DFT results

a-InGaZnO4 at a low density of 4.75 g/cm³, O atom (bonded to 2 In and 1 Zn at 1.99 to 2.08 Å), defect-free, quenched sample 7
functional: HSE06 on r²SCAN geometries
remark: such values missed their lab check; a learned potential made the glass
¹⁷O quadrupole coupling constant (C_Q): 5.06 MHz